compound, case, theory, remark, result
bare ruthenium(0001), "reaction Ru(tmm)(CO)3 → C7H5O3Ru* + H* (by C-H scission; Ru(tmm)(CO)3 = tricarbonyl(trimethylenemethane)ruthenium) at a full inhibitor layer of 1,2-ethanedithiol (bound by ethanedithiol → C2H5S2* + ½ H2; 3.2 per nm²), 1.57 nm² cell", optB88-vdW//r²SCAN+rVV10, not checked against measurements, "ETS relative to the separated reactants 0.64 eV; Ea from the adsorbed state 1.16 eV; inhibitor-induced shift in transition-state energy (inhibited minus uninhibited surface, each at its best site) 3.37 eV; reaction energy to the adsorbed products, relative to the separated reactants 0.20 eV"
amorphous HfO₂ surface with an OH density of 6.7 nm⁻², "reaction [C3H3N2]H* + Hf(NMe2)4 → [C3H3N2]Hf(NMe2)3* + HNMe2 (Hf(NMe2)4 = tetrakis(dimethylamido)hafnium) at a full inhibitor layer of imidazole (bound by imidazole + OH* → C3H3N2* + H2O; 3.3 per nm²), less one molecule per cell,, 1.19 nm² cell", HSE06-D3(BJ)//r²SCAN+rVV10, not checked against measurements; an unconfirmed saddle; one patch of a glass that a learned potential made; other bonds change too, ETS relative to the separated reactants -1.19 eV; Ea from the adsorbed state 0.29 eV
bare copper(111), "reaction HfCl4 → HfCl3* + Cl* at a full inhibitor layer of imidazole (bound by imidazole → C3H3N2* + ½ H2; 6.1 per nm²), less one molecule per cell,, 1.48 nm² cell", r²SCAN+rVV10, not checked against measurements, "ETS relative to the separated reactants 0.52 eV; Ea from the adsorbed state 1.39 eV; inhibitor-induced shift in transition-state energy (inhibited minus uninhibited surface, each at its best site) 1.63 eV; reaction energy to the adsorbed products, relative to the separated reactants 0.30 eV"
"methylated a-SiO₂ slab modeling SiOCH, bearing 2.8 Si-CH₃ groups and 1.4 OH groups per nm²", "reaction O-H* + Ir(MeCp)(chd) → O-Ir(chd)* + MeCpH (Ir(MeCp)(chd) = (1,3-cyclohexadiene)(methylcyclopentadienyl)iridium) at a full inhibitor layer of (dimethylamino)trimethylsilane (bound by SiMe3(NMe2) + H* → SiC3H9* + C2H7N; 0.7 per nm²), 1.45 nm² cell", r²SCAN+rVV10, not checked against measurements; one patch of a glass that a learned potential made; the slab may have a lower form, "ETS relative to the separated reactants 1.20 eV; Ea from the adsorbed state 1.87 eV; inhibitor-induced shift in transition-state energy (inhibited minus uninhibited surface, each at its best site) 0.44 eV; reaction energy to the adsorbed products, relative to the separated reactants 0.51 eV; ΔE_rxn (separated reactants → separated products) 1.76 eV"
bare TiN(100), "reaction ZnEt2 → ZnEt* + Et* (ZnEt2 = diethylzinc) at a full inhibitor layer of aniline (bound by aniline → C6H6N* + ½ H2; 4.5 per nm²), 1.78 nm² cell", optB88-vdW//r²SCAN+rVV10, not checked against measurements, "ETS relative to the separated reactants 1.57 eV; Ea from the adsorbed state 2.13 eV; inhibitor-induced shift in transition-state energy (inhibited minus uninhibited surface, each at its best site) 1.40 eV; reaction energy to the adsorbed products, relative to the separated reactants 1.50 eV"
bare tungsten(110), "reaction [C6H5O3P]H* + MoCl5 → [C6H5O3P]MoCl4* + HCl at a full inhibitor layer of phenylphosphonic acid (bound by PhPO3H2 → PC6H6O3* + ½ H2; 2.0 per nm²), 1.48 nm² cell", rev-vdW-DF2//r²SCAN+rVV10, not checked against measurements, "ETS relative to the separated reactants -1.60 eV; reaction energy to the adsorbed products, relative to the separated reactants -1.72 eV; ΔE_rxn (separated reactants → separated products) -1.38 eV"
amorphous Al₂O₃ surface with an OH density of 7.2 nm⁻², "reaction O-H* + MoCl5 → O-MoCl4* + HCl at a full inhibitor layer of trimethoxy(phenyl)silane (bound by SiPh(OMe)3 + H* → SiC8H11O2* + CH4O; 1.8 per nm²), less one molecule per cell,, 1.11 nm² cell", r²SCAN+rVV10, not checked against measurements; one patch of a glass that a learned potential made; the slab has a lower form, "ETS relative to the separated reactants -1.02 eV; Ea from the adsorbed state 0.65 eV; inhibitor-induced shift in transition-state energy (inhibited minus uninhibited surface, each at its best site) 0.29 eV; reaction energy to the adsorbed products, relative to the separated reactants -1.82 eV; ΔE_rxn (separated reactants → separated products) -1.50 eV"